Relaxed structures from a DFT study of one Ar atom in amorphous Y2Si2O7

They can include metastable forms, forms that only their symmetry keeps from distorting, and reference structures, such as a clean host or a free molecule. Many lattices were held, and may come from another functional. Learned potentials proposed many of the starting structures, and made any amorphous part.

A cell of the film with one added Ar (1 Ar, 70 O, 20 Si and 20 Y atoms), relaxed in r2SCAN+rVV10:
111
Lattice="11.1059 0.0941 0.065 0.0935 11.8725 0.4058 0.0668 0.4114 10.7812" pbc="T T T"
O 4.785 0.643 0.315
O 8.679 9.061 0.385
O 4.839 3.992 0.467
O 11.153 7.325 0.565
Si 3.224 4.017 0.732
O 8.664 6.352 0.652
O 9.856 2.551 0.944
Si 10.279 5.994 0.918
O 0.867 0.519 1.169
O 2.522 2.668 1.327
Si 8.432 3.108 1.283
O 4.484 10.059 1.266
O 7.309 1.925 1.49
Y 6.513 5.46 1.543
Si 3.064 6.781 1.639
Si 1.158 10.772 1.576
O 2.787 5.175 1.832
O 11.006 9.848 1.841
O 4.709 6.961 1.859
Y 8.924 10.652 1.853
Si 5.214 11.372 1.889
O 6.82 11.204 2.167
O 8.239 4.117 2.533
O 10.438 5.748 2.486
O 2.297 7.697 2.739
Y 2.333 0.972 2.826
O 4.538 0.167 2.888
O 2.105 10.595 2.883
O 9.336 0.379 3.005
Y 11.148 7.769 3.115
O 9.047 8.754 3.105
O 5.438 4.438 3.187
Y 7.216 0.976 3.427
O 7.103 6.846 3.36
O 0.364 2.022 3.772
O 3.526 2.424 4.128
Si 8.22 7.774 4.074
Si 10.15 1.205 4.175
Y 4.963 6.628 4.179
Si 4.798 3.482 4.309
Y 9.464 4.661 4.272
O 1.117 5.576 4.386
Y 2.818 9.351 4.576
O 5.037 9.019 4.748
O 8.882 2.087 4.802
O 9.401 6.876 4.799
O 5.908 2.393 4.92
O 6.57 11.167 5.022
Y 1.768 3.568 5.116
O 4.024 4.601 5.219
O 3.169 7.177 5.304
O 0.734 8.021 5.253
O 7.616 8.674 5.306
O 2.6 11.67 5.293
Y 4.667 0.513 5.351
Si 1.635 6.646 5.485
Si 6.324 9.641 5.529
O 7.691 4.519 5.642
O 10.695 11.907 5.627
O 10.779 3.967 5.994
O 5.738 6.375 6.179
O 1.493 1.515 6.529
Si 7.006 5.539 6.714
Y 7.705 2.466 6.787
O 2.559 9.749 6.774
O 1.695 5.916 6.928
Si 2.171 11.653 6.905
O 6.298 0.555 6.965
Y 9.87 7.86 6.979
O 6.104 9.811 7.145
Si 10.454 11.427 7.144
O 2.727 3.555 7.206
Y 3.929 5.557 7.261
O 8.077 6.577 7.311
O 9.848 9.97 7.278
O 9.46 0.739 7.497
Si 10.525 4.253 7.545
O 3.573 12.008 7.668
O 0.824 11.246 7.809
Si 1.789 2.425 7.863
O 9.065 3.746 8.012
O 6.451 4.617 7.966
O 10.548 5.812 8.035
Si 2.575 8.834 8.139
O 3.388 7.415 8.229
Si 6.446 11.021 8.222
Ar 4.808 2.42 8.251
O 0.443 3.253 8.403
O 0.998 8.439 8.535
O 7.93 10.911 8.884
O 7.67 1.642 9.147
O 2.157 1.705 9.248
Y 8.565 5.553 9.2
O 9.244 7.885 9.222
O 3.265 9.72 9.263
Si 8.748 12.245 9.344
Y 1.334 6.399 9.397
O 5.511 10.831 9.506
Y 3.527 11.759 9.992
O 2.493 4.661 10.096
Y 10.948 9.731 10.186
O 6.722 7.673 10.398
Y 6.182 2.669 10.497
Si 8.278 8.127 10.504
O 9.781 11.817 10.502
O 10.766 5.279 10.627
Y 4.793 8.849 10.58
Y 0.762 2.854 10.769
O 7.684 4.349 10.856
O 2.9 7.55 10.873
O 1.667 10.789 10.858

A cell of the film (70 O, 20 Si and 20 Y atoms), relaxed in r2SCAN+rVV10:
110
Lattice="11.1059 0.0941 0.065 0.0935 11.8725 0.4058 0.0668 0.4114 10.7812" pbc="T T T"
O 8.519 9.027 0.365
O 4.713 4.007 0.498
O 9.658 2.466 0.577
O 8.546 6.332 0.707
O 11.078 7.275 0.69
Si 3.121 3.986 0.87
Si 8.229 2.969 1.04
Si 10.138 5.974 1.001
O 0.87 0.457 1.097
O 7.022 1.887 1.18
O 4.33 10.173 1.211
O 2.396 2.637 1.424
Y 6.44 5.392 1.477
Si 1.103 10.701 1.521
Si 5.181 11.498 1.655
Si 3.079 6.763 1.758
O 10.919 9.836 1.813
Y 8.843 10.632 1.849
O 2.798 5.161 1.995
O 4.701 7.005 2.014
O 6.736 11.161 2.037
O 8.158 3.903 2.389
O 4.541 0.382 2.6
O 10.266 5.695 2.556
O 2.238 7.769 2.719
Y 2.332 0.897 2.799
O 9.146 0.472 2.901
O 2.034 10.543 2.853
O 9.049 8.737 3.116
Y 6.955 1.049 3.215
O 5.455 4.51 3.197
Y 11.112 7.682 3.195
O 7.17 6.795 3.453
O 0.326 1.85 3.783
O 3.551 2.489 3.962
Si 10.006 1.168 4.121
O 1.157 5.664 4.121
Si 8.226 7.818 4.145
Y 9.252 4.581 4.224
Si 4.823 3.494 4.26
Y 5.127 6.568 4.333
Y 2.939 9.259 4.397
O 5.083 9.008 4.731
O 8.864 2.168 4.784
O 5.935 2.423 4.84
Y 1.732 3.617 4.855
O 9.382 6.921 4.899
O 6.363 11.351 5.035
O 3.208 7.155 5.203
O 4.143 4.523 5.312
O 7.604 8.835 5.289
O 2.748 11.511 5.293
Si 1.724 6.504 5.379
O 0.732 7.824 5.451
Si 6.281 9.797 5.509
O 10.367 11.768 5.538
Y 4.511 0.866 5.616
O 7.624 4.517 5.665
O 10.814 4.047 5.83
O 5.761 6.351 6.437
O 2.494 2.267 6.477
O 1.918 5.332 6.507
Y 7.81 2.498 6.826
Si 7.05 5.475 6.842
O 2.482 9.492 6.771
Si 2.363 11.15 6.843
Y 9.961 7.841 7.042
O 6.076 9.936 7.126
Si 10.477 11.473 7.117
O 6.08 0.735 7.181
Si 10.87 4.333 7.418
Y 3.998 5.343 7.364
O 8.178 6.455 7.414
O 9.523 0.779 7.508
O 0.947 11.588 7.458
O 10.077 10.002 7.584
O 3.553 11.763 7.719
O 9.46 3.708 7.977
O 6.613 4.369 8.006
O 10.815 5.896 7.966
Si 2.419 2.645 8.052
O 0.97 3.517 8.229
O 3.044 7.111 8.203
Si 2.48 8.624 8.198
Si 6.35 11.098 8.266
O 3.854 3.381 8.389
O 0.911 8.419 8.649
O 7.881 11.031 8.804
Si 8.646 0.441 8.923
O 7.721 1.761 9.065
Y 8.803 5.375 9.22
O 3.317 9.503 9.212
O 2.113 1.601 9.251
O 9.238 7.82 9.291
O 5.493 10.725 9.56
Y 1.284 6.427 9.691
Y 5.87 2.856 9.978
Y 3.438 11.65 9.969
Y 10.742 9.692 10.182
O 2.268 4.637 10.331
O 6.619 7.621 10.395
Si 8.175 8.056 10.504
O 9.71 11.797 10.503
Y 0.713 2.761 10.701
O 7.517 4.379 10.705
O 10.638 5.291 10.677
Y 4.796 8.864 10.699
O 4.851 1.072 10.761
O 1.585 10.663 10.798
O 2.945 7.469 10.966

A cell of the film with one added Ar (1 Ar, 70 O, 20 Si and 20 Y atoms), relaxed in r2SCAN+rVV10:
111
Lattice="11.3825 -0.0127 -0.055 -0.011 11.2241 0.1663 -0.0553 0.1671 11.233" pbc="T T T"
O 8.453 1.133 -0.007
O 5.614 5.417 0.226
O 1.516 6.431 0.184
O 3.013 2.612 0.313
Y 9.791 3.097 0.291
O 7.587 3.961 0.328
Si 7.241 5.584 0.306
Si 1.137 8.047 0.317
O 8.574 9.378 0.336
O 10.913 8.257 0.58
Si 0.348 5.406 0.845
O 0.706 3.867 1.024
O 3.188 0.11 1.061
O 0.146 0.651 1.089
O 2.075 8.915 1.221
Y 4.408 9.496 1.481
O 5.308 2.554 1.703
O 4.2 7.2 1.73
O 6.049 11.062 1.716
O 7.763 6.045 1.792
Y 8.323 10.952 2.007
O 11.287 6.241 2.09
Si 5.766 1.163 2.43
Y 2.278 3.041 2.404
O 9.377 3.377 2.52
Y 6.991 3.945 2.585
Y 9.368 7.296 2.586
Y 1.352 10.5 2.635
O 2.762 5.22 2.824
O 10.268 9.515 2.861
O 7.256 1.605 2.956
Si 4.07 6.201 2.964
O 7.707 9.121 3.212
O 5.309 5.266 3.401
O 3.382 9.654 3.442
O 2.275 1.02 3.653
O 0.544 3.662 3.658
O 9.315 0.415 3.832
O 4.953 0.757 3.775
Si 10.332 3.748 3.784
O 1.323 8.11 3.836
Y 1.005 5.939 4.031
O 10.074 5.364 4.14
Si 10.162 10.305 4.279
O 3.733 2.942 4.413
O 3.754 7.118 4.38
Si 2.782 8.5 4.372
Si 3.621 1.32 4.53
O 8.385 7.159 4.689
Si 7.881 8.679 4.747
O 7.064 3.759 4.776
O 0.299 10.582 4.758
Y 7.998 1.759 5.078
O 9.795 3.052 5.173
O 9.227 9.518 5.438
Y 5 4.381 5.462
O 6.538 9.053 5.605
Y 8.604 5.163 5.788
O 2.826 9.004 5.909
O 3.535 0.737 6.057
Ar 1.318 2.675 6.087
O 1.172 6.059 6.123
O 6.225 6.053 6.324
O 6.723 0.443 6.41
Y 1.541 10.861 6.442
Y 4.345 7.723 6.845
Si 6.564 10.074 6.91
O 3.779 5.517 6.961
O 11.127 0.598 7.09
O 8.098 3.164 7.12
O 10.592 4.798 7.441
Si 0.705 5.456 7.493
O 4.214 3.091 7.609
O 0.638 9.212 7.622
O 8.249 6.376 7.678
O 5.137 9.876 7.651
O 7.767 9.503 7.817
Y 10.334 2.481 7.863
Si 6.66 6.156 7.881
Y 9.884 10.178 7.873
Y 4.957 0.948 7.963
Si 3.396 4.43 8.104
O 1.736 4.379 8.165
O 2.916 7.715 8.507
O 8.862 0.871 8.577
Si 7.623 3.541 8.609
O 0.47 6.728 8.565
O 5.736 7.237 8.632
Si 1.365 8.136 8.578
O 6.492 4.707 8.66
Y 9.699 6.223 9.239
O 6.775 2.315 9.321
O 8.991 3.872 9.383
O 9.659 8.518 9.437
O 3.826 4.854 9.606
Si 7.756 0.962 9.769
Y 6.895 8.876 9.847
O 6.626 11.066 9.793
O 4.248 1.308 9.976
O 10.942 2.123 9.98
O 1.698 0.694 10.146
O 1.231 8.769 10.053
O 10.671 10.682 10.29
O 7.79 6.723 10.415
Y 4.001 6.905 10.6
Si 0.167 0.798 10.706
Y 5.069 3.417 10.763
Si 9.923 9.318 10.817
O 5.029 8.758 10.857
Si 2.993 1.244 11.007
O 10.335 5.461 11.116

A cell of the film with one added Ar (1 Ar, 70 O, 20 Si and 20 Y atoms), relaxed in r2SCAN+rVV10:
111
Lattice="11.3825 -0.0127 -0.055 -0.011 11.2241 0.1663 -0.0553 0.1671 11.233" pbc="T T T"
O 5.752 5.341 0.11
Si 7.368 5.57 0.234
O 2.992 2.725 0.328
O 7.942 4.026 0.26
O 1.495 6.507 0.338
Si 1.161 8.117 0.3
O 8.616 9.337 0.404
Y 9.963 3.045 0.592
O 10.933 8.303 0.564
Si 0.301 5.462 0.886
O 2.068 9.096 1.13
O -0.002 0.937 1.185
O 0.706 3.956 1.225
O 3.093 0.327 1.359
Y 4.375 9.604 1.452
O 5.315 2.644 1.669
O 7.755 6.081 1.744
O 4.217 7.215 1.713
O 6.015 11.128 1.761
Y 8.284 11.051 2.005
O 11.049 6.223 2.114
Y 9.26 7.583 2.244
Si 5.741 1.267 2.426
Y 2.334 3.05 2.492
Y 7.08 4.019 2.552
Y 1.34 10.565 2.708
O 9.503 3.258 2.753
O 2.754 5.243 2.835
O 10.289 9.668 2.763
O 7.248 1.698 2.927
Si 4.083 6.198 2.948
O 7.732 9.142 3.158
O 5.331 5.249 3.341
O 3.396 9.633 3.414
O 4.974 0.894 3.817
O 1.365 8.082 3.805
O 9.183 0.386 3.877
O 0.686 3.458 3.875
O 2.268 0.901 3.985
Y 0.935 5.909 4.03
Si 10.474 3.515 4.054
Si 10.116 10.328 4.245
O 3.814 7.104 4.378
Si 2.825 8.47 4.353
O 3.68 2.999 4.479
O 10.296 5.103 4.467
O 8.503 7.105 4.485
Si 3.666 1.386 4.667
O 7.287 3.925 4.718
Si 7.945 8.6 4.667
O 0.231 10.595 4.77
Y 7.89 1.797 5.095
O 9.927 2.712 5.38
Y 5.109 4.367 5.424
O 9.274 9.424 5.37
O 6.628 8.892 5.574
Y 8.68 5.274 5.836
O 2.901 8.993 5.885
O 1.242 6.098 6.128
O 3.662 0.839 6.197
O 6.888 0.26 6.332
Y 1.656 10.917 6.322
O 6.21 6.103 6.364
O 6.033 2.722 6.785
Y 4.356 7.635 6.848
Si 6.706 9.93 6.866
O 3.837 5.226 7.041
O 0.023 0.666 7.211
O 8.44 3.453 7.419
O 10.55 4.895 7.482
Si 0.701 5.444 7.45
O 0.646 9.155 7.531
Y 10.502 2.507 7.747
O 5.319 9.717 7.668
O 8.226 6.417 7.756
O 7.925 9.401 7.782
Y 10 10.232 7.778
Si 6.645 6.142 7.93
Y 5.063 0.923 8.034
Si 6.967 3.293 7.972
O 1.604 4.202 8.028
Si 3.255 4.33 8.268
O 8.983 0.931 8.5
O 3.96 2.888 8.459
O 2.939 7.688 8.478
Si 1.386 8.109 8.512
O 6.412 4.675 8.638
O 0.549 6.682 8.572
O 5.713 7.188 8.719
Ar 2.934 10.525 8.844
Y 9.768 6.427 9.224
O 6.811 2.301 9.272
O 9.755 8.663 9.425
Si 7.879 1.031 9.704
O 3.555 5.03 9.707
O 6.795 11.079 9.731
Y 6.894 8.911 9.785
O 10.889 2.277 9.997
O 1.198 8.726 9.999
O 4.354 1.107 10.316
O 1.662 0.828 10.386
O 7.9 6.816 10.425
O 10.698 10.81 10.41
Y 4.904 3.426 10.625
Y 4.098 6.933 10.632
Si 0.113 0.98 10.802
Si 9.96 9.429 10.83
O 5.048 8.857 10.856
O 10.441 5.369 10.967
Si 3.008 1.313 11.185
O 8.466 1.328 11.193

A cell of the film with one added Ar (1 Ar, 70 O, 20 Si and 20 Y atoms), relaxed in r2SCAN+rVV10:
111
Lattice="11.3825 -0.0127 -0.055 -0.011 11.2241 0.1663 -0.0553 0.1671 11.233" pbc="T T T"
O 5.79 5.301 0.116
Si 7.409 5.532 0.212
O 2.954 2.587 0.251
O 7.969 3.986 0.259
O 1.491 6.472 0.338
Si 1.191 8.085 0.372
O 8.627 9.313 0.39
Y 9.983 3.011 0.578
O 10.957 8.31 0.582
Si 0.295 5.435 0.869
O 0.109 0.876 1.121
O 0.716 3.931 1.204
O 3.069 0.224 1.291
O 2.082 9.004 1.272
Y 4.399 9.559 1.516
O 5.205 2.667 1.71
O 7.773 6.057 1.726
O 4.228 7.184 1.724
O 5.948 11.188 1.73
Y 8.199 11.049 1.952
O 11.03 6.197 2.09
Y 9.236 7.569 2.255
Si 5.671 1.289 2.445
Y 2.33 3.01 2.443
Y 7.061 4.027 2.546
O 9.474 3.286 2.733
Y 1.331 10.54 2.72
O 2.764 5.202 2.812
O 10.191 9.657 2.753
O 7.178 1.72 2.929
Si 4.079 6.172 2.958
O 7.521 9.169 3.06
O 5.33 5.239 3.369
O 3.38 9.621 3.477
O 9.23 0.524 3.719
O 4.914 0.878 3.829
O 0.655 3.452 3.832
O 1.34 8.04 3.847
O 2.23 0.893 3.986
Si 10.446 3.537 4.032
Y 0.953 5.855 4.012
Si 10.031 10.399 4.195
O 10.272 5.133 4.448
O 3.798 7.077 4.384
O 8.366 7.18 4.421
Si 2.799 8.439 4.388
O 3.644 2.995 4.513
Si 7.767 8.67 4.576
Si 3.62 1.385 4.693
O 7.274 3.933 4.716
O 0.141 10.53 4.807
Y 7.89 1.81 5.072
O 9.003 9.619 5.237
O 9.905 2.753 5.372
Y 5.089 4.366 5.454
O 6.501 8.904 5.588
Y 8.629 5.322 5.803
O 2.857 8.949 5.926
O 1.391 5.913 6.091
Ar 10.58 7.679 6.139
O 3.604 0.828 6.229
O 6.876 0.279 6.311
Y 1.613 10.929 6.334
O 6.243 6.09 6.375
O 6.03 2.725 6.793
Y 4.41 7.681 6.861
Si 6.694 9.959 6.874
O 3.891 5.254 7.122
O -0.022 0.733 7.164
O 8.436 3.506 7.434
O 10.639 4.936 7.52
Si 0.807 5.456 7.476
Y 10.502 2.577 7.735
O 0.809 9.37 7.729
O 5.304 9.778 7.707
O 8.251 6.4 7.766
O 7.935 9.423 7.761
Si 6.671 6.134 7.949
Y 10.007 10.334 7.886
Si 6.961 3.298 7.981
Y 5.022 0.884 8.062
O 1.653 4.214 8.126
Si 3.298 4.344 8.331
O 8.981 0.993 8.494
O 3.996 2.899 8.505
O 0.684 6.782 8.516
O 3.076 7.817 8.558
Si 1.526 8.227 8.608
O 6.409 4.676 8.659
O 5.761 7.208 8.724
Y 9.84 6.428 9.187
O 6.801 2.3 9.282
O 9.788 8.645 9.423
Si 7.884 1.053 9.706
O 3.584 5.029 9.779
Y 6.952 8.899 9.803
O 6.848 11.066 9.752
O 10.943 2.252 9.975
O 1.322 8.768 10.11
O 1.684 0.662 10.231
O 4.33 0.964 10.221
O 7.952 6.774 10.406
O 10.662 10.801 10.353
Y 4.169 6.949 10.646
Si 0.166 0.932 10.732
Y 4.881 3.391 10.652
Si 9.979 9.404 10.834
O 10.462 5.331 10.926
O 5.164 8.834 10.944
Si 2.99 1.174 11.093
O 8.487 1.338 11.19

A cell of the film with one added Ar (1 Ar, 70 O, 20 Si and 20 Y atoms), relaxed in r2SCAN+rVV10:
111
Lattice="11.3825 -0.0127 -0.055 -0.011 11.2241 0.1663 -0.0553 0.1671 11.233" pbc="T T T"
O 3.102 2.592 0.204
O 8.057 4.018 0.328
Si 7.37 5.499 0.258
O 1.537 6.472 0.316
Si 1.181 8.077 0.334
Ar 6.271 1.867 0.44
O 8.632 9.285 0.48
Y 10.066 2.984 0.582
O 10.944 8.242 0.562
Si 0.37 5.391 0.84
O 3.153 0.17 1.127
O 0.203 0.923 1.098
O 0.831 3.902 1.174
O 2.071 9.007 1.222
Y 4.372 9.506 1.52
O 4.247 7.146 1.673
O 7.673 6.055 1.775
O 11.052 6.127 2.055
Y 8.149 11.005 2.072
Y 9.267 7.523 2.242
O 5.831 11.021 2.288
O 4.785 2.497 2.505
Y 2.49 2.979 2.487
Y 7.077 3.961 2.614
O 9.516 3.133 2.743
O 10.271 9.644 2.735
Y 1.378 10.611 2.656
O 2.809 5.191 2.844
Si 4.111 6.172 2.942
Si 5.56 1.161 2.987
O 7.125 1.683 3.099
O 7.734 9.084 3.163
O 5.369 5.243 3.357
O 3.336 9.642 3.448
O 9.154 0.359 3.835
O 0.72 3.417 3.806
O 1.34 7.992 3.767
O 2.373 0.948 3.903
Si 10.515 3.438 4.017
Y 0.94 5.817 3.975
Si 10.128 10.324 4.205
O 3.842 7.125 4.33
Si 2.771 8.428 4.33
O 10.288 5.025 4.415
O 5.012 0.836 4.486
O 8.554 7.103 4.505
O 7.351 3.945 4.732
Si 7.974 8.589 4.68
O 0.251 10.629 4.691
Si 3.537 1.444 4.928
O 3.495 3.048 4.878
Y 7.965 1.806 5.177
O 10.033 2.633 5.364
Y 5.127 4.356 5.411
O 9.298 9.435 5.366
O 6.646 8.882 5.579
Y 8.723 5.298 5.835
O 2.832 8.919 5.875
O 1.088 6.233 6.061
O 7.059 0.217 6.412
O 3.346 0.823 6.432
O 6.227 6.099 6.358
Y 1.563 10.777 6.371
O 6.067 2.662 6.714
Y 4.385 7.679 6.804
O 3.751 5.406 6.871
Si 6.728 9.905 6.884
O 11.335 0.597 7.1
O 8.482 3.393 7.322
Si 0.627 5.543 7.384
O 10.495 4.975 7.482
O 0.632 9.177 7.622
O 5.275 9.796 7.601
Y 10.58 2.495 7.696
O 1.527 4.239 7.825
O 8.231 6.375 7.798
O 7.885 9.284 7.816
Y 9.942 10.212 7.802
Y 5.022 0.856 7.913
Si 7.017 3.224 7.893
Si 6.652 6.114 7.922
Si 3.154 4.46 8.034
O 3.925 3.051 8.212
O 9.063 0.905 8.463
O 3.011 7.84 8.485
O 6.411 4.601 8.56
O 0.613 6.712 8.586
Si 1.443 8.158 8.571
O 5.729 7.161 8.725
O 6.895 2.202 9.15
Y 9.793 6.421 9.255
O 3.41 5.162 9.499
O 9.708 8.653 9.473
Si 7.997 0.985 9.684
O 10.975 2.245 9.935
Y 6.994 8.843 9.858
O 6.95 10.999 9.863
O 4.277 1.039 9.953
O 1.274 8.758 10.059
O 1.698 0.705 10.158
Y 4.68 3.546 10.224
O 10.708 10.769 10.419
O 7.931 6.757 10.474
Y 4.131 6.974 10.579
Si 0.192 0.928 10.71
O 10.536 5.277 10.899
O 5.139 8.832 10.909
Si 9.966 9.409 10.879
Si 3.036 1.183 10.982
O 8.656 1.267 11.161
O 5.7 5.389 11.241

A cell of the film with one added Ar (1 Ar, 70 O, 20 Si and 20 Y atoms), relaxed in r2SCAN+rVV10:
111
Lattice="11.3825 -0.0127 -0.055 -0.011 11.2241 0.1663 -0.0553 0.1671 11.233" pbc="T T T"
O 5.801 5.341 0.131
O 2.98 2.621 0.189
O 7.968 4.045 0.244
Si 7.42 5.596 0.231
O 1.466 6.503 0.219
Si 1.163 8.114 0.296
Y 9.975 3.061 0.514
O 8.633 9.356 0.475
O 10.938 8.313 0.587
Si 0.314 5.444 0.797
O 0.186 1.007 1.113
O 0.69 3.923 1.108
O 3.106 0.271 1.233
O 2.058 9.065 1.157
Y 4.323 9.594 1.43
O 5.308 2.579 1.608
O 3.937 7.05 1.558
O 7.854 6.117 1.736
O 6.038 11.072 1.816
O 11.095 6.191 2.044
Y 8.344 11.128 2.038
Y 9.392 7.602 2.342
Si 5.741 1.238 2.427
Y 2.231 2.907 2.376
Y 7.048 4.015 2.492
O 9.463 3.232 2.676
O 2.635 5.066 2.713
Y 1.346 10.579 2.674
Si 3.913 6.061 2.818
O 10.445 9.837 2.752
O 7.236 1.71 2.931
Ar 5.955 7.985 3.074
O 5.221 5.193 3.229
O 8.106 9.321 3.33
O 3.331 9.555 3.407
O 4.986 0.921 3.839
O 2.318 0.963 3.844
O 0.623 3.402 3.803
O 1.215 8.057 3.791
O 9.254 0.498 3.926
Si 10.42 3.523 3.972
Y 0.948 5.835 3.985
O 10.262 5.13 4.335
O 3.577 6.944 4.263
Si 2.696 8.391 4.314
Si 10.21 10.452 4.261
O 3.659 3.042 4.489
Si 3.651 1.435 4.641
O 8.658 7.206 4.604
O 7.254 3.993 4.668
Si 8.174 8.718 4.824
O 0.338 10.707 4.759
Y 7.846 1.856 5.106
O 9.852 2.839 5.36
Y 5.079 4.44 5.381
O 9.473 9.563 5.506
O 6.779 8.995 5.61
Y 8.726 5.258 5.811
O 2.838 8.912 5.848
O 1.24 6.081 6.079
O 3.608 0.855 6.172
O 6.172 6.194 6.325
O 6.887 0.335 6.399
Y 1.665 10.912 6.37
O 6.009 2.783 6.747
Y 4.336 7.682 6.865
Si 6.706 10 6.915
O 3.828 5.285 7.056
O 0.002 0.729 7.168
O 8.421 3.483 7.41
Si 0.718 5.506 7.438
O 10.563 4.959 7.472
O 0.705 9.287 7.593
O 5.252 9.795 7.609
Y 10.5 2.562 7.725
O 8.235 6.448 7.702
O 7.911 9.469 7.845
Y 9.998 10.317 7.837
Si 6.938 3.334 7.948
Si 6.651 6.202 7.884
Y 5.018 0.933 7.998
O 1.601 4.264 8.047
Si 3.254 4.362 8.266
O 3.951 2.916 8.438
O 8.984 1 8.502
O 0.584 6.787 8.517
O 2.986 7.828 8.536
O 6.401 4.732 8.59
Si 1.428 8.219 8.555
O 5.751 7.26 8.697
O 6.785 2.334 9.25
Y 9.778 6.484 9.18
O 9.74 8.707 9.46
Si 7.873 1.077 9.701
O 3.573 5.037 9.713
O 6.827 11.097 9.764
O 10.952 2.28 9.939
Y 6.965 8.931 9.861
O 1.197 8.826 10.027
O 1.693 0.694 10.19
O 4.344 0.982 10.159
O 7.924 6.823 10.393
O 10.664 10.847 10.441
Y 4.894 3.42 10.61
Y 4.139 6.943 10.588
Si 0.188 0.984 10.727
O 10.443 5.367 10.882
O 5.152 8.819 10.948
Si 9.962 9.452 10.875
Si 3.01 1.211 11.03
O 8.478 1.383 11.185

A cell of the film (70 O, 20 Si and 20 Y atoms), relaxed in r2SCAN+rVV10:
110
Lattice="11.3825 -0.0127 -0.055 -0.011 11.2241 0.1663 -0.0553 0.1671 11.233" pbc="T T T"
O 8.472 1.127 -0.002
O 5.617 5.416 0.161
O 1.515 6.428 0.217
O 2.993 2.625 0.319
Y 9.804 3.097 0.313
O 7.607 3.966 0.338
Si 7.244 5.584 0.289
Si 1.139 8.045 0.309
O 8.577 9.368 0.34
O 10.917 8.257 0.577
Si 0.34 5.412 0.872
O 3.186 0.136 1.09
O 0.162 0.666 1.102
O 0.678 3.872 1.094
O 2.076 8.94 1.189
Y 4.395 9.494 1.46
O 5.297 2.571 1.704
O 4.196 7.188 1.698
O 7.741 6.053 1.782
O 6.01 11.069 1.766
Y 8.287 10.954 2.014
O 11.253 6.243 2.11
Y 2.256 3.027 2.44
Si 5.732 1.187 2.46
O 9.419 3.343 2.572
Y 7.011 3.945 2.584
Y 9.345 7.321 2.556
Y 1.351 10.494 2.645
O 2.748 5.216 2.795
O 10.246 9.517 2.841
Si 4.062 6.187 2.932
O 7.236 1.613 2.965
O 7.69 9.111 3.212
O 5.301 5.247 3.368
O 3.399 9.648 3.426
O 2.238 0.996 3.727
O 9.281 0.395 3.84
O 4.918 0.848 3.827
O 0.589 3.617 3.789
O 1.339 8.11 3.804
Si 10.368 3.703 3.854
Y 1.003 5.928 4.034
O 10.103 5.321 4.19
Si 10.139 10.289 4.269
O 3.761 7.103 4.355
Si 2.797 8.49 4.35
O 3.631 2.993 4.465
Si 3.568 1.375 4.591
O 8.373 7.137 4.665
Si 7.875 8.659 4.745
O 7.071 3.768 4.772
O 0.272 10.556 4.754
Y 7.989 1.765 5.086
O 9.817 3.002 5.236
Y 4.999 4.391 5.445
O 9.223 9.488 5.429
O 6.543 9.035 5.62
Y 8.607 5.163 5.798
O 2.848 9.002 5.885
O 3.49 0.793 6.118
O 1.162 6.162 6.114
O 6.217 6.047 6.341
O 6.724 0.442 6.409
Y 1.55 10.86 6.41
Y 4.358 7.718 6.83
O 3.753 5.515 6.935
Si 6.583 10.073 6.914
O 11.218 0.665 7.086
O 8.088 3.181 7.128
O 10.577 4.825 7.394
Si 0.71 5.434 7.424
O 4.278 3.092 7.581
O 0.633 9.19 7.607
O 8.246 6.382 7.688
O 5.16 9.872 7.661
Y 10.374 2.52 7.842
O 7.803 9.525 7.815
O 1.703 4.218 7.929
Si 6.66 6.15 7.896
Y 9.924 10.219 7.879
Y 4.968 0.944 7.978
Si 3.371 4.384 8.035
O 2.937 7.738 8.491
O 8.892 0.893 8.57
Si 7.633 3.549 8.623
O 0.539 6.656 8.577
O 5.73 7.233 8.639
Si 1.372 8.11 8.555
O 6.495 4.711 8.691
Y 9.724 6.228 9.229
O 6.792 2.319 9.336
O 9.01 3.885 9.383
O 9.677 8.534 9.425
O 3.72 4.828 9.558
Si 7.782 0.972 9.767
Y 6.906 8.878 9.836
O 6.654 11.07 9.795
O 4.243 1.316 9.988
O 10.955 2.138 9.991
O 1.218 8.735 10.034
O 1.703 0.687 10.16
O 10.676 10.692 10.299
O 7.812 6.728 10.411
Y 4.006 6.909 10.552
Si 0.173 0.811 10.718
Y 5.026 3.43 10.749
O 5.036 8.761 10.84
Si 9.928 9.322 10.817
Si 2.985 1.254 11.024
O 10.351 5.457 11.11
